DFT results

detailed balance with unit sticking on rev-vdW-DF2 gives SiCl3CH3* on Ir(111) (remark: this method missed its lab check on binding energies) a log₁₀ of the desorption rate coefficient in s⁻¹ at 200 °C of 11.1, a log₁₀ of the desorption rate coefficient in s⁻¹ at 300 °C of 11.9 and a log₁₀ of the desorption rate coefficient in s⁻¹ at 400 °C of 12.4.